Computed values

* fluorinated (-111) surface of monoclinic HfO2 with 18.3 fluorine atoms per square nanometer, recoil ejection of HfF from the surface, E_kick = 22.25 eV away from the surface along its normal, on HfF as a whole incl. bridging ligands, single run, 4 Hf-O, 3 Hf-F and 1 F-Hf anchoring bonds, Hf 2.72 Å below the topmost atom, 1.31 nm² cell, 0 K, fragment tracked as kicked atoms with attached ligands, dissociated ones removed: r2SCAN molecular dynamics (remark: may be off, as the trajectory didn't conserve energy well) height of the departing fragment above its starting position at 247.39 fs 6.53 angstrom, height of the departing fragment above its starting position at 285.38 fs 7.02 angstrom, height of the departing fragment above its starting position at 327 fs 7.52 angstrom, height of the departing fragment above its starting position at 367.49 fs 8.03 angstrom